1. orthorhombic WMoGe2Si2(1 0 0) [Cmmm], 4.7 Å film: PBE density of states within about 0.2 eV of the Fermi level 0.715 states/eV per atom
2. B2 nickel monoaluminide(1 1 0), 16.4 Å film: revPBE density of states within about 0.2 eV of the Fermi level 0.509 states/eV per atom
3. orthorhombic In2AlAs3(1 0 0) [Imm2], 6.3 Å film: LDA theoretical band gap 0.37 eV
4. tetragonal ordered Rb0.5K0.5Bi2 [I-4m2]: PBE density of states within about 0.4 eV of the Fermi level 0.560 states/eV per atom, energy of mixing from KBi2 and RbBi2 in the Fd-3m structure 1.526 meV/atom